Crystal, Symmetry, Case, Theory, Remark, Result
pristine Ag(111), -, "ordered monolayer of the alcohol C12H26O (R-OH → RO* + ½ H2, R = dodecyl), 4.63 molecules per square nanometre, with 1 in the computational cell", BEEF-vdW on rev-vdW-DF2 geometries, not checked against measurements, "ΔE_rxn per molecule (vs uncoated surface + gas, negative if favourable) -0.27 eV; work function of the bare surface 4.65 eV"
V2AlC, "P6_3/mmc, #194", "vacancy-mediated bismuth diffusion, on the Al sublattice, in a pair with one Al vacancy", DFT-r2SCAN, not checked against measurements; may not be converged with the cell's size, impurity–vacancy binding energy (positive if attractive) 0.70 eV
α-cristobalite SiO2(101) with 4.9 single silanols per nm², -, "etch step (*CH2)SiF3 + HF(g) + H2O(g) → *CH3 + H2O(g) + SiF4(g) (HF breaking the last Si-C back bond, with H2O as the proton's relay), 1.63 nm² cell", rev-vdW-DF2//r2SCAN+rVV10, not checked against measurements, co-adsorption energy of the two reactant molecules (negative if bound) -1.37 eV; relative energy of the separated products (separated reactants = 0) -1.00 eV; final-state energy relative to the separated reactants (products still adsorbed) -1.59 eV; combined desorption energy of the two volatile products 0.58 eV
anatase TiO2, "I4_1/amd, #141", "point defect Mn_{Ti}, spin magnetic moments of 3 and 4 μB in charge states 0 and -1, respectively", DFT-r2SCAN, "from an extrapolated curve; such barriers missed their lab check, and real ones can be far lower", "Marcus electron-capture barrier, q = 0 0.06 eV"